First-principles data

With r²SCAN+rVV10, we obtain for K5NaP2 [P-6m2] a magnetic moment of 0.00 μ_B/atom.

Calculations on Ruddlesden–Popper LiLaTiO4 with HSE06 yield a magnetic moment of 0.00 μ_B/atom.

With HSE06, we obtain for Na3Ca(SO4)2F [Fmm2] a magnetic moment of 0.00 μ_B/atom.

With r²SCAN, we obtain for rubidium dihydrogen phosphate [P2/m] a magnetic moment of 0.00 μ_B/atom.

With r²SCAN, we obtain for trivanadium heptoxide [P1] (remark: the magnetic order is undecided) a magnetic moment of 0.10 μ_B/atom.

Calculations on Nb4Ir4Ga5 [P-43m] with r²SCAN yield a magnetic moment of 0.00 μ_B/atom.

With r²SCAN, we obtain for Sr2MnPdO5 [P4/mmm] a magnetic moment of 0.00 μ_B/atom.

Calculations on LiBaSb [P6_3/mmc] with PBE yield a magnetic moment of 0.00 μ_B/atom.

Calculations on EuCu2 [Imma] with r²SCAN yield a magnetic moment of 2.37 μ_B/atom.

With r²SCAN, we obtain for Th2PaO6 [Immm] a magnetic moment of 0.00 μ_B/atom.

With rev-vdW-DF2, we obtain for Ti2NCl2 [P-3m1] a magnetic moment of 0.00 μ_B/atom.

Calculations on CaRu3As2 [P6/mmm] with r²SCAN+rVV10 (remark: the magnetic order is undecided) yield a magnetic moment of 0.20 μ_B/atom.

Calculations on MgTcO3 [R-3] with r²SCAN yield a magnetic moment of 0.00 μ_B/atom.

Calculations on MgAl2H8 [Immm] with r²SCAN yield a magnetic moment of 0.00 μ_B/atom.

With rev-vdW-DF2, we obtain for RbC8I [Pm] a magnetic moment of 0.00 μ_B/atom.

With r²SCAN, we obtain for Ta2WC2 [I4/mmm] a magnetic moment of 0.00 μ_B/atom.

With r²SCAN+D4, we obtain for Bi2IBr [C2/m] a magnetic moment of 0.00 μ_B/atom.

Calculations on BaPd2P2 [P4/mmm] with r²SCAN+rVV10 yield a magnetic moment of 0.00 μ_B/atom.

Calculations on CrTiO4 [P2/c] with PBE yield a magnetic moment of 0.33 μ_B/atom.

Calculations on KSrRuO4 [Cmcm] with r²SCAN yield a magnetic moment of 0.00 μ_B/atom.

With PBE, we obtain for MnBe2 [Fd-3m] a magnetic moment of 0.00 μ_B/atom.

With r²SCAN+U, we obtain for gallium fluoride [I4/mcm] a magnetic moment of 0.00 μ_B/atom.

Calculations on Ca3EuN2H2 [C2/m] with r²SCAN (remark: the magnetic order is undecided) yield a magnetic moment of 0.88 μ_B/atom.

Calculations on Be2(PO4)F [C2/c] with r²SCAN yield a magnetic moment of 0.00 μ_B/atom.

Calculations on BaPdSe2 [I-42d] with PBE yield a magnetic moment of 0.00 μ_B/atom.

Calculations on CuZr4S8 [F-43m] with PBE yield a magnetic moment of 0.00 μ_B/atom.

With PBEsol, we obtain for nickel subsulfide [R32] a magnetic moment of 0.00 μ_B/atom.

With PBE, we obtain for Cs2MgPb4 [Imm2] a magnetic moment of 0.00 μ_B/atom.

With r²SCAN, we obtain for NpTe2 [Immm] a magnetic moment of 0.00 μ_B/atom.

With r²SCAN+U, we obtain for MnO2 [P42/m] a magnetic moment of 0.00 μ_B/atom.

With PBE, we obtain for Ta2Cr3Al15 [Fmmm] a magnetic moment of 0.00 μ_B/atom.

Calculations on VIOF6 [P-1] with r²SCAN+D4 yield a magnetic moment of 0.00 μ_B/atom.